formula; space group; case; functional; formation energy [eV per atom]
Cu₂PdSi; C2/c; NSP calculation; r2SCAN meta-GGA; -0.26
FeVO2(OH)2; Pm; -; r2SCAN+U; -1.74
CdZnSb₂; P2₁/m; -; r2SCAN meta-GGA; -0.04
SrBeSi₅; P2₁/c; -; r2SCAN meta-GGA; -0.14
Bi₂CoTe₅; P1̄; -; r2SCAN+rVV10; -0.20
Fe₃MoO₆; R3; -; r2SCAN+U; -1.74
AgZn₅C₃; P3; -; r2SCAN meta-GGA; 0.01
Hg₄ThSe₇; C2; -; r2SCAN+rVV10; -0.56
Ga₂MoO₆; P1̄; -; r2SCAN+U; -2.00
Li₆Mn₂ON₂S; P1̄; -; r2SCAN meta-GGA; -1.10
hexagonal MoP; -; -; r2SCAN+rVV10; -0.73
LaMnThOsO₇; Imm2; -; r2SCAN+U; -2.77